Mn2Fe4CdPb (R-3m) / MACE-MPA-0 (machine-learned potential) / formation energy 0.43 eV per atom
TeMoO6 (P4mm) / WC / formation energy -1.09 eV per atom
ordered Sn0.5Ge0.5S2 (Cmmm) / DFT (PBE) / formation energy -0.06 eV per atom
NaBBr4 (Cmcm) / r2SCAN meta-GGA (remark: doubtful: it includes the strain energy of another functional's geometry) / formation energy -1.07 eV per atom
titanium aluminum carbide 312 MAX phase / r2SCAN+SOC / formation energy -0.93 eV per atom
Hf6ReGa2 (P-62m) / DFT-LDA (remark: doubtful: it includes the strain energy of another functional's geometry) / formation energy -0.30 eV per atom
CaPb5SnGeO2 (Amm2) / r2SCAN meta-GGA / formation energy -0.56 eV per atom
ordered CoGe0.25Si0.75 (R3) / DFT-LDA / formation energy -0.65 eV per atom
PtFeCoNi (Pmm2) / DFT (PBE) (remark: doubtful: it includes the strain energy of another functional's geometry) / formation energy -0.05 eV per atom
WNiGe (P4/nmm) / DFT (PBE) / formation energy 0.03 eV per atom
ZrWCu6 (Pmm2) / DFT (PBE) / formation energy 0.11 eV per atom
W4CoCu (R-3m) / DFT-LDA (remark: doubtful: it includes the strain energy of another functional's geometry) / formation energy 0.94 eV per atom
MgPbF6 (P4/mmm) / DFT (PBE) (remark: doubtful: it includes the strain energy of another functional's geometry) / formation energy -2.31 eV per atom
Co3CdN (Pm-3m) / PET-OMat-S (machine-learned potential) / formation energy 0.00 eV per atom
Pd3Ag3Sn2 (Pm) / DFT (PBE) (remark: doubtful: it includes the strain energy of another functional's geometry) / formation energy 0.00 eV per atom
Ru2CoPtSi8 (R-3m) / AM05 (remark: doubtful: it includes the strain energy of another functional's geometry) / formation energy -0.45 eV per atom
YTiGe (P4/nmm) / DFT (PBEsol) / formation energy -0.76 eV per atom
Ag2HgSiO4 (Pc) / SevenNet-l3i5 (machine-learned potential) / formation energy -1.09 eV per atom
Sr2HfSnO6 (I4/m) / SevenNet-0+D3(BJ) (machine-learned potential) / formation energy -2.97 eV per atom
Al3P2As (P3m1) / r2SCAN meta-GGA / formation energy -0.70 eV per atom
RuGe (F-43m) / DFT (PBE) / formation energy 0.54 eV per atom
Ge3N4 (I-43d) / SevenNet-0+D3(BJ) (machine-learned potential) / formation energy -0.18 eV per atom; vs lab value: Ge3N4 (phase not stated): formation enthalpy -61.9 kJ/mol (298 K)
PbCaNb2O6 (P4/mmm) / optB86b-vdW (remark: doubtful: it includes the strain energy of another functional's geometry) / formation energy -2.61 eV per atom
WTiO4 (Pnc2) / r2SCAN meta-GGA (remark: doubtful: it includes the strain energy of another functional's geometry) / formation energy -2.60 eV per atom